Simulation summary

With r2SCAN+rVV10 shifted to the HSE06 gap, we obtain for ordered CdSe0.5S0.5 (#115) a theoretical absorption onset energy minus bandgap of 0.03 eV, a lowest photon energy with direct absorption coefficient α_dir ≥ 10 μm⁻¹ of 3.11 eV, a 589 nm absorption coefficient due to k-conserving transitions of 4.5 per μm and a photovoltaic efficiency limit of a 0.5 μm film from direct optical transitions of 26.4 %.

With r2SCAN shifted to the HSE06 gap, we obtain for Cr2PdNa2O8 (#2) a theoretical absorption onset energy minus bandgap of 0.26 eV, a lowest photon energy with direct absorption coefficient α_dir ≥ 10 μm⁻¹ of 3.31 eV, a 589 nm absorption coefficient due to k-conserving transitions of 0.00 per μm and a photovoltaic efficiency limit of a 0.5 μm film from direct optical transitions of 8.4 %.

With r2SCAN+rVV10 shifted to the HSE06 gap, we obtain for BiSr3Na3Sb2 (#189) a theoretical absorption onset energy minus bandgap of 0.28 eV, a lowest photon energy with direct absorption coefficient α_dir ≥ 10 μm⁻¹ of 2.11 eV, a 589 nm absorption coefficient due to k-conserving transitions of 9.9 per μm and a photovoltaic efficiency limit of a 0.5 μm film from direct optical transitions of 25.8 %.

Calculations on UCa2K2S6 (#12) with r2SCAN+rVV10 shifted to the HSE06 gap yield a theoretical absorption onset energy minus bandgap of 0.40 eV, a lowest photon energy with direct absorption coefficient α_dir ≥ 10 μm⁻¹ of 3.00 eV, a 589 nm absorption coefficient due to k-conserving transitions of 0.00 per μm and a photovoltaic efficiency limit of a 0.5 μm film from direct optical transitions of 7.5 %.

With r2SCAN+rVV10 shifted to the HSE06 gap, we obtain for ReTl2OCl5 (#107) a theoretical absorption onset energy minus bandgap of 0.54 eV, a lowest photon energy with direct absorption coefficient α_dir ≥ 10 μm⁻¹ of 4.20 eV, a 589 nm absorption coefficient due to k-conserving transitions of 0.00 per μm and a photovoltaic efficiency limit of a 0.5 μm film from direct optical transitions of 4.2 %.

Calculations on Mn6O5F7 (#1) with r2SCAN+U shifted to the HSE06 gap yield a theoretical absorption onset energy minus bandgap of 0.20 eV, a lowest photon energy with direct absorption coefficient α_dir ≥ 10 μm⁻¹ of 2.02 eV, a 589 nm absorption coefficient due to k-conserving transitions of 20 per μm and a photovoltaic efficiency limit of a 0.5 μm film from direct optical transitions of 20.1 %.

With r2SCAN shifted to the HSE06 gap, we obtain for NpCa4N5 (#87) a theoretical absorption onset energy minus bandgap of 0.08 eV, a lowest photon energy with direct absorption coefficient α_dir ≥ 10 μm⁻¹ of 3.19 eV, a 589 nm absorption coefficient due to k-conserving transitions of 0.00 per μm and a photovoltaic efficiency limit of a 0.5 μm film from direct optical transitions of 9.2 %.

Calculations on Sn3Rb4Cl10 (#139) with r2SCAN+rVV10 shifted to the HSE06 gap yield a theoretical absorption onset energy minus bandgap of 0.00 eV, a lowest photon energy with direct absorption coefficient α_dir ≥ 10 μm⁻¹ of 2.26 eV, a 589 nm absorption coefficient due to k-conserving transitions of 5.2 per μm and a photovoltaic efficiency limit of a 0.5 μm film from direct optical transitions of 31.9 %.

Calculations on BiSbTe3 (#11) with r2SCAN shifted to the HSE06 gap with spin–orbit coupling yield a theoretical absorption onset energy minus bandgap of 0.16 eV, a lowest photon energy with direct absorption coefficient α_dir ≥ 10 μm⁻¹ of 0.75 eV, a 589 nm absorption coefficient due to k-conserving transitions of 65 per μm and a photovoltaic efficiency limit of a 0.5 μm film from direct optical transitions of 8.2 %.

Calculations on In2Cd3F8 (#12) with r2SCAN+rVV10 shifted to the HSE06 gap yield a theoretical absorption onset energy minus bandgap of 0.26 eV, a lowest photon energy with direct absorption coefficient α_dir ≥ 10 μm⁻¹ of 3.41 eV, a 589 nm absorption coefficient due to k-conserving transitions of 0.00 per μm and a photovoltaic efficiency limit of a 0.5 μm film from direct optical transitions of 6.8 %.

Calculations on demicheleite-(Cl) (BiSCl) (Pnma) with r2SCAN+rVV10 shifted to the HSE06 gap yield a theoretical absorption onset energy minus bandgap of 0.40 eV, a lowest photon energy with direct absorption coefficient α_dir ≥ 10 μm⁻¹ of 3.62 eV, a 589 nm absorption coefficient due to k-conserving transitions of 0.00 per μm and a photovoltaic efficiency limit of a 0.5 μm film from direct optical transitions of 5.2 %.

Calculations on CoSi3P3 (P21) with r2SCAN shifted to the HSE06 gap yield a theoretical absorption onset energy minus bandgap of 0.26 eV, a lowest photon energy with direct absorption coefficient α_dir ≥ 10 μm⁻¹ of 2.30 eV, a 589 nm absorption coefficient due to k-conserving transitions of 0.26 per μm and a photovoltaic efficiency limit of a 0.5 μm film from direct optical transitions of 17.2 %.

Calculations on C16H18Cs2N4O12V2 (#2) with r2SCAN+rVV10 shifted to the HSE06 gap yield a theoretical absorption onset energy minus bandgap of 0.18 eV, a lowest photon energy with direct absorption coefficient α_dir ≥ 10 μm⁻¹ of 2.66 eV, a 589 nm absorption coefficient due to k-conserving transitions of 0.00 per μm and a photovoltaic efficiency limit of a 0.5 μm film from direct optical transitions of 9.1 %.

Calculations on BTe (#166) with r2SCAN+rVV10 shifted to the HSE06 gap yield a theoretical absorption onset energy minus bandgap of 1.34 eV, a lowest photon energy with direct absorption coefficient α_dir ≥ 10 μm⁻¹ of 3.54 eV, a 589 nm absorption coefficient due to k-conserving transitions of 0.00 per μm and a photovoltaic efficiency limit of a 0.5 μm film from direct optical transitions of 0.9 %.

With r2SCAN+rVV10 shifted to the HSE06 gap, we obtain for C12H13N3O3 (#2) a theoretical absorption onset energy minus bandgap of 0.05 eV, a lowest photon energy with direct absorption coefficient α_dir ≥ 10 μm⁻¹ of 2.36 eV, a 589 nm absorption coefficient due to k-conserving transitions of 0.00 per μm and a photovoltaic efficiency limit of a 0.5 μm film from direct optical transitions of 11.6 %.

Calculations on RaIn2Po4 (I422) with r2SCAN+rVV10 shifted to the HSE06 gap yield a theoretical absorption onset energy minus bandgap of 0.86 eV, a lowest photon energy with direct absorption coefficient α_dir ≥ 10 μm⁻¹ of 2.05 eV, a 589 nm absorption coefficient due to k-conserving transitions of 17 per μm and a photovoltaic efficiency limit of a 0.5 μm film from direct optical transitions of 11.2 %.

With r2SCAN+rVV10 shifted to the HSE06 gap, we obtain for AgRbCsP (#40) a theoretical absorption onset energy minus bandgap of 0.33 eV, a lowest photon energy with direct absorption coefficient α_dir ≥ 10 μm⁻¹ of 2.42 eV, a 589 nm absorption coefficient due to k-conserving transitions of 1.9 per μm and a photovoltaic efficiency limit of a 0.5 μm film from direct optical transitions of 21.9 %.

With r2SCAN+rVV10 shifted to the HSE06 gap, we obtain for Ba8Sb5Cl (#82) a theoretical absorption onset energy minus bandgap of 0.09 eV, a lowest photon energy with direct absorption coefficient α_dir ≥ 10 μm⁻¹ of 1.99 eV, a 589 nm absorption coefficient due to k-conserving transitions of 26 per μm and a photovoltaic efficiency limit of a 0.5 μm film from direct optical transitions of 30.0 %.

With r2SCAN+rVV10 shifted to the HSE06 gap, we obtain for IrTlH2Cl8 (#2) a theoretical absorption onset energy minus bandgap of 0.18 eV, a lowest photon energy with direct absorption coefficient α_dir ≥ 10 μm⁻¹ of 2.53 eV, a 589 nm absorption coefficient due to k-conserving transitions of 0.00 per μm and a photovoltaic efficiency limit of a 0.5 μm film from direct optical transitions of 15.9 %.

Calculations on VKRbSe2S (#12) with r2SCAN+rVV10 shifted to the HSE06 gap yield a theoretical absorption onset energy minus bandgap of 0.19 eV, a lowest photon energy with direct absorption coefficient α_dir ≥ 10 μm⁻¹ of 3.01 eV, a 589 nm absorption coefficient due to k-conserving transitions of 0.00 per μm and a photovoltaic efficiency limit of a 0.5 μm film from direct optical transitions of 14.6 %.

With r2SCAN+rVV10 shifted to the HSE06 gap, we obtain for C8H4Cu2IN5 (C2/c) a theoretical absorption onset energy minus bandgap of 0.04 eV, a lowest photon energy with direct absorption coefficient α_dir ≥ 10 μm⁻¹ of 3.07 eV, a 589 nm absorption coefficient due to k-conserving transitions of 0.00 per μm and a photovoltaic efficiency limit of a 0.5 μm film from direct optical transitions of 10.1 %.

Calculations on AgPO4 (#15) with r2SCAN shifted to the HSE06 gap yield a theoretical absorption onset energy minus bandgap of 0.10 eV, a lowest photon energy with direct absorption coefficient α_dir ≥ 10 μm⁻¹ of 2.87 eV, a 589 nm absorption coefficient due to k-conserving transitions of 0.00 per μm and a photovoltaic efficiency limit of a 0.5 μm film from direct optical transitions of 12.7 %.

Calculations on Sr6PN2F3 (C2/m) with r2SCAN shifted to the HSE06 gap yield a theoretical absorption onset energy minus bandgap of 0.25 eV, a lowest photon energy with direct absorption coefficient α_dir ≥ 10 μm⁻¹ of 2.88 eV, a 589 nm absorption coefficient due to k-conserving transitions of 0.22 per μm and a photovoltaic efficiency limit of a 0.5 μm film from direct optical transitions of 16.4 %.

Calculations on CaLi3P2 (#71) with r2SCAN shifted to the HSE06 gap yield a theoretical absorption onset energy minus bandgap of 0.49 eV, a lowest photon energy with direct absorption coefficient α_dir ≥ 10 μm⁻¹ of 2.69 eV, a 589 nm absorption coefficient due to k-conserving transitions of 2.3 per μm and a photovoltaic efficiency limit of a 0.5 μm film from direct optical transitions of 17.9 %.